Simulation summary

Sc4SnS2 in Cmcm by r2SCAN -> modulus of rigidity (G) 45 GPa, E-modulus 116 GPa
Be2Si2As3P in C2 by derived from diffusion Monte Carlo on cohesion (with LDA's fixed nodes) and from the RPA on formation and cohesion (on r2SCAN's orbitals) -> RPA underestimation of the cohesive energy 0.13 eV atom⁻¹
triclinic (CH7N4)(N2SO2F5) in P-1 by r2SCAN+rVV10 -> ΔH_f -0.65 eV atom⁻¹
monoclinic TiV3O9 in C2/m by r2SCAN+U -> theoretical density 3.69 g/cc, ΔE vs. competing phases 28 meV atom⁻¹
orthorhombic La3Ni2Cu3 in Cmcm by r2SCAN -> ΔH_f -0.22 eV atom⁻¹
Y2Ru in I4/mcm by r2SCAN, harmonic -> lowest optical phonon frequency ω_opt(Γ) in r2SCAN (< 0 if imaginary) 77 cm-1, highest Γ-point phonon frequency without LO-TO splitting (r2SCAN) 188 cm-1, softest cell-doubling zone-boundary phonon in r2SCAN (imaginary frequencies given as negative) 35 cm-1, most negative vibrational frequency with the r2SCAN meta-GGA (0 if all frequencies are real) 0 cm-1, highest frequency in the r²SCAN phonon dispersion 192 cm-1, average phonon frequency (r2SCAN) 115 cm-1
cobalt bloom (Co3(AsO4)2·8H2O) by r2SCAN+U+rVV10 -> theoretical density 3.27 g/cc, ΔE vs. competing phases -20 meV atom⁻¹; vs observed: density 3.06 g/cm³ (erythrite, from specific gravity)
tetragonal Mn3Ga in I4/mmm by the RPA on formation and cohesion (on r2SCAN's orbitals) (remark: from α-Mn) -> formation energy from exact exchange plus RPA correlation (EXX+RPA) -0.152 eV atom⁻¹